Relaxed structures from a DFT study of the aqueous cleavage of the Ge-Si bond of Ge(SiH3)3-SiH3 (a cluster model of SiGe) by HF2⁻ with NH4⁺; 3 further explicit waters, its parts already together

They can include metastable forms and fragments. Learned potentials proposed many of the starting structures.

The reactants' complex (2 F, 1 Ge, 23 H, 1 N, 3 O and 4 Si atoms, singlet), relaxed in B3LYP-D4 in a continuum of water:
34
pbc="F F F"
Si 2.877 -1.209 -3.148
Ge 1.926 -0.357 -1.124
Si 0.041 -1.708 -0.541
Si 3.58 -0.486 0.597
Si 1.308 1.925 -1.478
F -3.645 -0.265 1.861
F -3.958 -1.008 -0.3
N -1.99 1.786 1.045
O -2.496 0.904 -1.624
O -1.588 -1.049 3.38
O 0.18 0.938 2.664
H 3.281 -2.63 -2.975
H 4.078 -0.421 -3.531
H 1.888 -1.131 -4.255
H 0.511 -3.037 -0.07
H -0.759 -1.076 0.533
H -0.825 -1.91 -1.732
H 4.751 0.367 0.263
H 3.018 -0.019 1.894
H 4.042 -1.888 0.768
H 0.328 2.029 -2.59
H 0.704 2.508 -0.254
H 2.513 2.719 -1.836
H -3.823 -0.688 0.704
H -2.71 1.157 1.459
H -1.079 1.577 1.508
H -1.954 1.581 0.027
H -2.243 2.768 1.195
H -3.013 0.143 -1.28
H -1.886 0.528 -2.275
H -1.311 -1.936 3.104
H -2.366 -0.834 2.808
H -0.358 0.157 2.945
H 0.979 0.566 2.26

The products' complex (2 F, 1 Ge, 23 H, 1 N, 3 O and 4 Si atoms, singlet), relaxed in B3LYP-D4 in a continuum of water:
34
pbc="F F F"
Si -1.628 1.704 -0.971
Ge -1.047 0.248 0.835
Si 0.9 0.822 2.098
Si -1.49 -2.085 0.525
Si -2.134 3.792 2.713
F -2.393 0.672 2.077
F 0.713 -0.263 -0.776
N 2.406 -2.255 -0.243
O 1.284 -3.875 -2.272
O 2.354 1.625 -1.67
O 0.123 -1.511 -3.033
H -1.83 0.923 -2.217
H -0.54 2.691 -1.195
H -2.882 2.443 -0.669
H 0.531 1.189 3.49
H 1.597 1.974 1.473
H 1.836 -0.331 2.149
H -2.609 -2.519 1.403
H -0.287 -2.887 0.867
H -1.859 -2.362 -0.886
H -1.964 3.047 3.981
H -1.079 3.405 1.746
H -2.003 5.247 2.99
H -3.474 3.536 2.136
H 2.086 -2.989 -0.916
H 1.798 -1.407 -0.388
H 3.389 -2.022 -0.419
H 2.309 -2.594 0.719
H 1.727 0.944 -1.325
H 0.808 -3.079 -2.621
H 0.585 -4.472 -1.964
H 1.839 2.445 -1.673
H 0.326 -0.982 -2.22
H 0.608 -1.073 -3.748
